First-principles data

crystal, symmetry, functional, bulk modulus B [GPa]
Al3GaP2N2, #36, PET-MAD-S 1.6+D3(BJ) (machine-learned potential), 132
ScIn2GaO6, #187, GGA-PBE, 158
CuZnS2, #115, GGA-PBE, 74
ordered In0.25Ga0.75Sb, #38, GGA-PBE, 43
LiGaS2, #160, PBE+D3(BJ), 48
Ag2TaSbO6, R-3, MACE-MPA-0 (machine-learned potential), 158
In2GaAl2P5, #8, GGA-PBE, 71
TaNbAsP, Imm2, PET-OMAD-S (machine-learned potential), 177
Ta5SbAs3, #8, PET-OMAD-S (machine-learned potential), 121
RuCoSi4, #12, MACE-MPA-0 (machine-learned potential), 167
YLaSiGeO7, P1, GGA-PBEsol, 117
ordered CoGe0.4Si0.6, #123, MACE-MPA-0 (machine-learned potential), 194